Relaxed structures from a DFT study of NiCp adsorbed on Si-terminated NiSi2(111) precovered with 15.6 Si per nm²

They can include metastable forms and reference structures, such as a clean host or a free molecule. Learned potentials proposed many of the starting structures, and made any amorphous part.

A slab (C5H5Ni37Si90), relaxed in rev-vdW-DF2 with the first 54 atoms held:
137
Lattice="11.5344 0 0 -5.7672 9.9891 0 0 0 30" pbc="T T F"
Si 0 2.22 6
Si 3.845 2.22 6
Si 7.69 2.22 6
Si -1.922 5.55 6
Si 1.922 5.55 6
Si 5.767 5.55 6
Si -3.845 8.879 6
Si 0 8.879 6
Si 3.845 8.879 6
Ni 1.922 1.11 6.785
Ni 5.767 1.11 6.785
Ni 9.612 1.11 6.785
Ni 0 4.44 6.785
Ni 3.845 4.44 6.785
Ni 7.69 4.44 6.785
Ni -1.922 7.769 6.785
Ni 1.922 7.769 6.785
Ni 5.767 7.769 6.785
Si 0 0 7.57
Si 3.845 0 7.57
Si 7.69 0 7.57
Si -1.922 3.33 7.57
Si 1.922 3.33 7.57
Si 5.767 3.33 7.57
Si -3.845 6.659 7.57
Si 0 6.659 7.57
Si 3.845 6.659 7.57
Si 1.922 1.11 9.139
Si 5.767 1.11 9.139
Si 9.612 1.11 9.139
Si 0 4.44 9.139
Si 3.845 4.44 9.139
Si 7.69 4.44 9.139
Si -1.922 7.769 9.139
Si 1.922 7.769 9.139
Si 5.767 7.769 9.139
Ni 0 0 9.924
Ni 3.845 0 9.924
Ni 7.69 0 9.924
Ni -1.922 3.33 9.924
Ni 1.922 3.33 9.924
Ni 5.767 3.33 9.924
Ni -3.845 6.659 9.924
Ni 0 6.659 9.924
Ni 3.845 6.659 9.924
Si 0 2.22 10.709
Si 3.845 2.22 10.709
Si 7.69 2.22 10.709
Si -1.922 5.55 10.709
Si 1.922 5.55 10.709
Si 5.767 5.55 10.709
Si -3.845 8.879 10.709
Si 0 8.879 10.709
Si 3.845 8.879 10.709
Si -1.884 3.327 12.275
Si 1.935 3.32 12.275
Si 5.791 3.325 12.274
Si -3.825 6.644 12.278
Si 0.021 6.633 12.276
Si 3.864 6.644 12.279
Si -5.746 9.974 12.277
Si -1.909 9.97 12.275
Si 1.951 9.975 12.275
Ni 7.733 2.222 13.042
Ni 0.024 2.2 13.083
Ni 3.853 2.213 13.055
Ni -1.904 5.54 13.085
Ni 1.944 5.535 13.083
Ni 5.787 5.534 13.073
Ni 0.02 8.848 13.057
Ni -3.826 8.861 13.078
Ni 3.863 8.865 13.073
Si 5.8 1.103 13.74
Si 1.941 1.093 13.875
Si 9.638 1.095 13.871
Si 0.02 4.424 13.88
Si 3.866 4.43 13.878
Si 7.711 4.431 13.877
Si -1.905 7.752 13.879
Si 1.948 7.75 13.875
Si 5.782 7.752 13.876
Si 0.042 2.196 15.442
Si 3.865 2.207 15.387
Si 7.768 2.226 15.379
Si -1.887 5.534 15.444
Si 1.958 5.524 15.443
Si 5.798 5.531 15.431
Si -3.833 8.844 15.426
Si 0.035 8.831 15.389
Si 3.878 8.852 15.428
Ni 5.856 1.105 16.026
Ni 9.652 1.086 16.247
Ni 0.04 4.415 16.245
Ni 5.793 7.742 16.248
Ni 1.973 1.077 16.274
Ni 3.894 4.408 16.261
Ni 7.73 4.418 16.257
Ni -1.887 7.755 16.281
Ni 1.959 7.75 16.256
Si -1.854 9.98 16.823
Si 5.811 3.277 16.94
Si 1.945 9.975 16.94
Si -1.884 3.304 16.991
Si 1.961 3.306 16.992
Si -3.82 6.638 17.007
Si 0.039 6.634 16.996
Si 3.875 6.63 17.005
Si -5.737 9.958 17.007
Si 5.614 0.993 18.278
Si 1.854 1.058 18.69
Si 9.524 1.08 18.661
Si -0.077 4.401 18.654
Si 3.79 4.405 18.689
Si 7.632 4.386 18.671
Si 1.871 7.748 18.684
Si 5.7 7.729 18.668
Si -1.981 7.756 18.689
Si 5.711 3.199 19.547
Si 7.557 0.004 19.567
Si 1.844 3.292 19.586
Si 9.551 3.282 19.64
Si -0.057 6.608 19.599
Si 3.782 6.616 19.632
Si 7.627 6.601 19.611
Si 5.67 9.949 19.606
Si -2.052 9.921 19.729
Ni 5.679 1.057 20.41
C -2.288 9.648 21.711
H -2.727 8.659 21.892
C -0.834 9.882 22
H 1.728 1.027 22.134
H -0.112 9.075 22.121
C 2.805 0.87 22.191
C 5.062 1.219 22.477
C 3.738 1.792 22.587
H 5.962 1.645 22.919
H 3.532 2.813 22.907

A slab (C5H5Ni37Si90), relaxed in rev-vdW-DF2 with the first 54 atoms held:
137
Lattice="11.5344 0 0 -5.7672 9.9891 0 0 0 30" pbc="T T F"
Si 0 2.22 6
Si 3.845 2.22 6
Si 7.69 2.22 6
Si -1.922 5.55 6
Si 1.922 5.55 6
Si 5.767 5.55 6
Si -3.845 8.879 6
Si 0 8.879 6
Si 3.845 8.879 6
Ni 1.922 1.11 6.785
Ni 5.767 1.11 6.785
Ni 9.612 1.11 6.785
Ni 0 4.44 6.785
Ni 3.845 4.44 6.785
Ni 7.69 4.44 6.785
Ni -1.922 7.769 6.785
Ni 1.922 7.769 6.785
Ni 5.767 7.769 6.785
Si 0 0 7.57
Si 3.845 0 7.57
Si 7.69 0 7.57
Si -1.922 3.33 7.57
Si 1.922 3.33 7.57
Si 5.767 3.33 7.57
Si -3.845 6.659 7.57
Si 0 6.659 7.57
Si 3.845 6.659 7.57
Si 1.922 1.11 9.139
Si 5.767 1.11 9.139
Si 9.612 1.11 9.139
Si 0 4.44 9.139
Si 3.845 4.44 9.139
Si 7.69 4.44 9.139
Si -1.922 7.769 9.139
Si 1.922 7.769 9.139
Si 5.767 7.769 9.139
Ni 0 0 9.924
Ni 3.845 0 9.924
Ni 7.69 0 9.924
Ni -1.922 3.33 9.924
Ni 1.922 3.33 9.924
Ni 5.767 3.33 9.924
Ni -3.845 6.659 9.924
Ni 0 6.659 9.924
Ni 3.845 6.659 9.924
Si 0 2.22 10.709
Si 3.845 2.22 10.709
Si 7.69 2.22 10.709
Si -1.922 5.55 10.709
Si 1.922 5.55 10.709
Si 5.767 5.55 10.709
Si -3.845 8.879 10.709
Si 0 8.879 10.709
Si 3.845 8.879 10.709
Si -1.91 3.319 12.274
Si 1.946 3.324 12.274
Si 5.806 3.326 12.275
Si -3.824 6.632 12.276
Si 0.02 6.644 12.279
Si 3.865 6.643 12.278
Si -5.753 9.97 12.275
Si -1.893 9.974 12.275
Si 1.944 9.973 12.277
Ni 3.889 2.221 13.042
Ni 0.009 2.212 13.055
Ni 7.714 2.199 13.082
Ni -1.9 5.534 13.083
Ni 1.942 5.534 13.074
Ni 5.786 5.539 13.085
Ni -3.824 8.847 13.057
Ni 0.019 8.864 13.073
Ni 3.864 8.861 13.078
Si 1.956 1.102 13.74
Si 5.794 1.094 13.871
Si 9.631 1.092 13.875
Si 0.021 4.429 13.879
Si 3.867 4.43 13.877
Si 7.711 4.423 13.88
Si -1.896 7.749 13.875
Si 1.937 7.751 13.876
Si 5.785 7.751 13.879
Si 0.021 2.205 15.387
Si 3.924 2.224 15.379
Si 7.733 2.195 15.442
Si -1.886 5.522 15.443
Si 1.954 5.53 15.431
Si 5.803 5.532 15.445
Si -3.809 8.83 15.389
Si 0.034 8.85 15.427
Si 3.857 8.842 15.426
Ni 2.012 1.103 16.026
Ni 5.808 1.084 16.247
Ni 7.73 4.413 16.246
Ni 1.949 7.741 16.248
Ni 9.663 1.075 16.274
Ni 0.05 4.406 16.262
Ni 3.886 4.416 16.258
Ni -1.885 7.748 16.255
Ni 5.804 7.754 16.281
Si -5.698 9.979 16.824
Si 1.967 3.275 16.941
Si -1.899 9.973 16.938
Si -1.883 3.304 16.992
Si 5.806 3.303 16.992
Si -3.805 6.632 16.996
Si 0.031 6.628 17.005
Si 3.87 6.637 17.007
Si 1.954 9.957 17.007
Si 1.77 0.991 18.278
Si 5.683 1.077 18.661
Si 9.546 1.055 18.691
Si -0.052 4.401 18.689
Si 3.789 4.382 18.672
Si 7.616 4.397 18.654
Si -1.971 7.744 18.684
Si 1.857 7.726 18.669
Si 5.71 7.753 18.689
Si 1.869 3.195 19.549
Si 3.715 0.001 19.564
Si 5.709 3.279 19.64
Si 9.536 3.289 19.587
Si -0.06 6.613 19.632
Si 3.784 6.598 19.611
Si 7.635 6.605 19.598
Si 1.829 9.947 19.608
Si 5.64 9.918 19.73
Ni 1.839 1.05 20.41
C 5.407 9.641 21.712
H 4.964 8.653 21.89
C -4.671 9.868 21.997
H 9.431 1.026 22.147
H -3.952 9.057 22.109
C 10.507 0.864 22.199
C 1.232 1.201 22.481
C -0.089 1.779 22.599
H 2.136 1.619 22.922
H -0.289 2.799 22.925

A slab (C5H5Ni37Si90), relaxed in rev-vdW-DF2 with the first 54 atoms held:
137
Lattice="11.5344 0 0 -5.7672 9.9891 0 0 0 30" pbc="T T F"
Si 0 2.22 6
Si 3.845 2.22 6
Si 7.69 2.22 6
Si -1.922 5.55 6
Si 1.922 5.55 6
Si 5.767 5.55 6
Si -3.845 8.879 6
Si 0 8.879 6
Si 3.845 8.879 6
Ni 1.922 1.11 6.785
Ni 5.767 1.11 6.785
Ni 9.612 1.11 6.785
Ni 0 4.44 6.785
Ni 3.845 4.44 6.785
Ni 7.69 4.44 6.785
Ni -1.922 7.769 6.785
Ni 1.922 7.769 6.785
Ni 5.767 7.769 6.785
Si 0 0 7.57
Si 3.845 0 7.57
Si 7.69 0 7.57
Si -1.922 3.33 7.57
Si 1.922 3.33 7.57
Si 5.767 3.33 7.57
Si -3.845 6.659 7.57
Si 0 6.659 7.57
Si 3.845 6.659 7.57
Si 1.922 1.11 9.139
Si 5.767 1.11 9.139
Si 9.612 1.11 9.139
Si 0 4.44 9.139
Si 3.845 4.44 9.139
Si 7.69 4.44 9.139
Si -1.922 7.769 9.139
Si 1.922 7.769 9.139
Si 5.767 7.769 9.139
Ni 0 0 9.924
Ni 3.845 0 9.924
Ni 7.69 0 9.924
Ni -1.922 3.33 9.924
Ni 1.922 3.33 9.924
Ni 5.767 3.33 9.924
Ni -3.845 6.659 9.924
Ni 0 6.659 9.924
Ni 3.845 6.659 9.924
Si 0 2.22 10.709
Si 3.845 2.22 10.709
Si 7.69 2.22 10.709
Si -1.922 5.55 10.709
Si 1.922 5.55 10.709
Si 5.767 5.55 10.709
Si -3.845 8.879 10.709
Si 0 8.879 10.709
Si 3.845 8.879 10.709
Si -1.901 3.314 12.28
Si 1.944 3.312 12.271
Si 5.792 3.318 12.281
Si 0.023 6.642 12.272
Si 3.872 6.642 12.275
Si -3.817 6.651 12.279
Si -5.745 9.971 12.271
Si -1.897 9.978 12.275
Si 1.944 9.969 12.282
Ni 0.025 2.198 13.063
Ni 3.863 2.209 13.079
Ni 7.711 2.2 13.075
Ni -1.893 5.536 13.068
Ni 1.945 5.53 13.063
Ni 5.795 5.542 13.072
Ni -3.82 8.876 13.06
Ni 0.018 8.854 13.068
Ni 3.87 8.857 13.068
Si 0.024 4.418 13.845
Si 3.874 4.432 13.843
Si 1.945 7.751 13.845
Si 1.944 1.094 13.875
Si 5.787 1.086 13.852
Si 9.637 1.088 13.856
Si 7.719 4.425 13.856
Si -1.91 7.755 13.868
Si 5.8 7.762 13.868
Si 0.029 2.179 15.407
Si 3.882 2.199 15.422
Si 7.721 2.188 15.43
Si -1.876 5.532 15.418
Si 1.965 5.515 15.4
Si 5.817 5.538 15.426
Si 0.03 8.841 15.419
Si 3.882 8.84 15.419
Si -3.808 8.874 15.411
Ni 5.801 1.067 16.205
Ni 9.654 1.07 16.216
Ni 0.057 4.399 16.209
Ni 3.904 4.441 16.213
Ni 7.754 4.422 16.212
Ni 1.965 7.717 16.196
Ni -1.901 7.758 16.241
Ni 5.832 7.763 16.239
Ni 1.963 1.099 16.275
Si 1.992 3.325 16.859
Si 5.819 3.298 16.919
Si 0.026 6.633 16.909
Si 1.957 9.942 16.936
Si -1.883 3.288 16.96
Si -3.806 6.62 16.982
Si 3.902 6.65 16.952
Si -5.74 9.971 16.995
Si -1.88 9.966 16.99
Si 5.667 1.018 18.637
Si 9.543 1.034 18.64
Si -0.051 4.34 18.593
Si 7.601 4.42 18.628
Si 1.877 7.645 18.585
Si 5.775 7.748 18.634
Si 1.839 0.984 18.655
Si 3.602 4.34 18.653
Si -2.074 7.736 18.66
Si 5.622 3.283 19.438
Si -0.12 6.585 19.394
Si 3.863 6.608 19.484
Si 1.843 9.857 19.515
Si 1.74 3.145 19.628
Si 9.522 3.271 19.559
Si -2.009 9.909 19.648
Si 5.682 9.903 19.65
Si 7.603 6.59 19.682
Ni 1.868 5.524 19.948
C 1.655 3.062 21.615
C 1.228 4.483 21.786
H 0.974 2.254 21.912
H 0.186 4.788 21.869
H 3.687 2.152 22.047
C 3.063 3.045 22.044
C 2.355 5.23 22.16
C 3.472 4.324 22.318
H 2.345 6.272 22.479
H 4.482 4.628 22.584

A slab (C5H5Ni37Si90), relaxed in rev-vdW-DF2 with the first 54 atoms held:
137
Lattice="11.5344 0 0 -5.7672 9.9891 0 0 0 30" pbc="T T F"
Si 0 2.22 6
Si 3.845 2.22 6
Si 7.69 2.22 6
Si -1.922 5.55 6
Si 1.922 5.55 6
Si 5.767 5.55 6
Si -3.845 8.879 6
Si 0 8.879 6
Si 3.845 8.879 6
Ni 1.922 1.11 6.785
Ni 5.767 1.11 6.785
Ni 9.612 1.11 6.785
Ni 0 4.44 6.785
Ni 3.845 4.44 6.785
Ni 7.69 4.44 6.785
Ni -1.922 7.769 6.785
Ni 1.922 7.769 6.785
Ni 5.767 7.769 6.785
Si 0 0 7.57
Si 3.845 0 7.57
Si 7.69 0 7.57
Si -1.922 3.33 7.57
Si 1.922 3.33 7.57
Si 5.767 3.33 7.57
Si -3.845 6.659 7.57
Si 0 6.659 7.57
Si 3.845 6.659 7.57
Si 1.922 1.11 9.139
Si 5.767 1.11 9.139
Si 9.612 1.11 9.139
Si 0 4.44 9.139
Si 3.845 4.44 9.139
Si 7.69 4.44 9.139
Si -1.922 7.769 9.139
Si 1.922 7.769 9.139
Si 5.767 7.769 9.139
Ni 0 0 9.924
Ni 3.845 0 9.924
Ni 7.69 0 9.924
Ni -1.922 3.33 9.924
Ni 1.922 3.33 9.924
Ni 5.767 3.33 9.924
Ni -3.845 6.659 9.924
Ni 0 6.659 9.924
Ni 3.845 6.659 9.924
Si 0 2.22 10.709
Si 3.845 2.22 10.709
Si 7.69 2.22 10.709
Si -1.922 5.55 10.709
Si 1.922 5.55 10.709
Si 5.767 5.55 10.709
Si -3.845 8.879 10.709
Si 0 8.879 10.709
Si 3.845 8.879 10.709
Si -1.903 3.311 12.275
Si 1.94 3.317 12.283
Si 5.791 3.324 12.285
Si -3.81 6.641 12.272
Si 0.016 6.638 12.275
Si 3.868 6.646 12.282
Si -5.743 9.975 12.274
Si -1.901 9.982 12.274
Si 1.937 9.976 12.274
Ni -3.813 8.861 13.048
Ni 0.018 2.202 13.073
Ni 3.865 2.211 13.087
Ni 7.707 2.205 13.075
Ni -1.899 5.522 13.077
Ni 1.938 5.535 13.073
Ni 5.806 5.549 13.068
Ni 0.009 8.862 13.054
Ni 3.863 8.869 13.059
Si 3.876 4.444 13.833
Si 1.934 7.764 13.849
Si 5.795 7.77 13.849
Si 1.94 1.084 13.851
Si 5.788 1.087 13.859
Si 9.629 1.094 13.873
Si 0.019 4.417 13.881
Si 7.713 4.418 13.886
Si -1.902 7.742 13.863
Si 0.022 2.183 15.429
Si 3.881 2.216 15.432
Si 7.719 2.189 15.433
Si -1.893 5.501 15.437
Si 1.932 5.536 15.423
Si 5.828 5.546 15.419
Si -3.791 8.847 15.392
Si 0.014 8.855 15.401
Si 3.872 8.855 15.4
Ni 1.969 1.066 16.206
Ni 5.792 1.084 16.223
Ni 9.645 1.065 16.242
Ni 3.9 4.484 16.183
Ni -1.877 7.723 16.229
Ni 1.935 7.764 16.205
Ni 5.834 7.776 16.205
Ni 0.034 4.395 16.268
Ni 7.722 4.399 16.276
Si 2.006 3.319 16.864
Si 5.771 3.312 16.942
Si 3.885 6.704 16.924
Si -1.893 3.277 17.016
Si -3.812 6.625 16.974
Si 0.035 6.619 16.978
Si -1.892 9.938 16.955
Si -5.734 9.969 16.975
Si 1.943 9.966 16.984
Si 1.81 0.912 18.63
Si 5.691 0.955 18.632
Si 3.779 4.533 18.573
Si -2.005 7.662 18.641
Si 1.831 7.738 18.607
Si 5.702 7.749 18.601
Si 9.527 1.036 18.658
Si -0.128 4.398 18.708
Si 7.56 4.356 18.724
Si 1.85 3.178 19.285
Si 5.607 3.171 19.465
Si 3.774 6.691 19.547
Si 9.498 3.248 19.628
Si -0.068 6.612 19.626
Si 7.578 6.595 19.601
Si -2.014 9.854 19.596
Si 1.845 9.9 19.642
Si 5.655 9.893 19.67
Ni 3.643 3.446 20.637
H 1.324 2.843 22.321
C 2.37 3.14 22.346
H 2.244 5.393 22.312
C 2.858 4.497 22.372
H 3.445 1.171 22.482
C 3.486 2.256 22.455
C 4.659 3.058 22.493
C 4.265 4.447 22.455
H 4.941 5.299 22.479
H 5.678 2.691 22.59

A slab (C5H5Ni37Si90), relaxed in rev-vdW-DF2 with the first 54 atoms held:
137
Lattice="11.5344 0 0 -5.7672 9.9891 0 0 0 30" pbc="T T F"
Si 0 2.22 6
Si 3.845 2.22 6
Si 7.69 2.22 6
Si -1.922 5.55 6
Si 1.922 5.55 6
Si 5.767 5.55 6
Si -3.845 8.879 6
Si 0 8.879 6
Si 3.845 8.879 6
Ni 1.922 1.11 6.785
Ni 5.767 1.11 6.785
Ni 9.612 1.11 6.785
Ni 0 4.44 6.785
Ni 3.845 4.44 6.785
Ni 7.69 4.44 6.785
Ni -1.922 7.769 6.785
Ni 1.922 7.769 6.785
Ni 5.767 7.769 6.785
Si 0 0 7.57
Si 3.845 0 7.57
Si 7.69 0 7.57
Si -1.922 3.33 7.57
Si 1.922 3.33 7.57
Si 5.767 3.33 7.57
Si -3.845 6.659 7.57
Si 0 6.659 7.57
Si 3.845 6.659 7.57
Si 1.922 1.11 9.139
Si 5.767 1.11 9.139
Si 9.612 1.11 9.139
Si 0 4.44 9.139
Si 3.845 4.44 9.139
Si 7.69 4.44 9.139
Si -1.922 7.769 9.139
Si 1.922 7.769 9.139
Si 5.767 7.769 9.139
Ni 0 0 9.924
Ni 3.845 0 9.924
Ni 7.69 0 9.924
Ni -1.922 3.33 9.924
Ni 1.922 3.33 9.924
Ni 5.767 3.33 9.924
Ni -3.845 6.659 9.924
Ni 0 6.659 9.924
Ni 3.845 6.659 9.924
Si 0 2.22 10.709
Si 3.845 2.22 10.709
Si 7.69 2.22 10.709
Si -1.922 5.55 10.709
Si 1.922 5.55 10.709
Si 5.767 5.55 10.709
Si -3.845 8.879 10.709
Si 0 8.879 10.709
Si 3.845 8.879 10.709
Si -1.882 3.324 12.275
Si 1.934 3.322 12.276
Si 5.791 3.326 12.274
Si -3.823 6.643 12.278
Si 0.02 6.634 12.274
Si 3.864 6.646 12.278
Si -5.746 9.972 12.277
Si -1.909 9.972 12.275
Si 1.95 9.976 12.275
Ni 7.733 2.223 13.041
Ni 0.025 2.197 13.083
Ni 3.853 2.215 13.054
Ni -1.901 5.538 13.083
Ni 1.942 5.54 13.083
Ni 5.787 5.537 13.073
Ni 0.019 8.849 13.057
Ni -3.825 8.86 13.078
Ni 3.862 8.866 13.073
Si 5.8 1.105 13.739
Si 1.944 1.092 13.875
Si 9.638 1.094 13.873
Si 0.023 4.421 13.88
Si 3.864 4.433 13.874
Si 7.713 4.432 13.873
Si -1.904 7.749 13.879
Si 1.947 7.753 13.88
Si 5.781 7.754 13.877
Si 0.045 2.186 15.443
Si 3.864 2.212 15.386
Si 7.769 2.226 15.379
Si -1.877 5.528 15.443
Si 1.955 5.532 15.443
Si 5.8 5.533 15.429
Si -3.829 8.838 15.427
Si 0.033 8.837 15.39
Si 3.877 8.852 15.43
Ni 5.851 1.117 16.026
Ni 0.049 4.402 16.244
Ni 5.794 7.741 16.247
Ni 1.98 1.069 16.271
Ni 9.649 1.082 16.251
Ni 3.889 4.417 16.253
Ni 7.737 4.42 16.25
Ni -1.882 7.745 16.281
Ni 1.954 7.761 16.262
Si -1.848 9.969 16.826
Si 5.81 3.291 16.931
Si 1.936 9.986 16.95
Si -1.881 3.302 16.992
Si 1.969 3.299 16.994
Si -3.819 6.637 17.009
Si 0.043 6.625 16.995
Si 3.872 6.637 17.003
Si -5.733 9.957 17.005
Si 5.6 1.021 18.278
Si 1.866 1.092 18.681
Si 9.525 1.099 18.668
Si -0.075 4.417 18.654
Si 3.789 4.434 18.679
Si 7.63 4.399 18.663
Si -2.001 7.769 18.699
Si 1.86 7.772 18.693
Si 5.698 7.751 18.668
Si 5.704 3.222 19.535
Si 7.556 0.03 19.576
Si 1.85 3.321 19.599
Si 9.549 3.306 19.639
Si -0.067 6.627 19.588
Si 3.777 6.645 19.629
Si 7.612 6.61 19.613
Si 5.684 9.977 19.601
Si -2.057 9.948 19.73
Ni 5.673 1.089 20.409
C -2.417 9.891 21.713
H 2.275 0.028 21.892
C 4.29 1.033 22.003
H 3.964 2.066 22.119
H -2.13 7.686 22.132
C -1.717 8.693 22.19
C 5.498 0.47 22.477
C -0.449 9.027 22.585
H 6.323 1.029 22.918
H 0.326 8.331 22.903
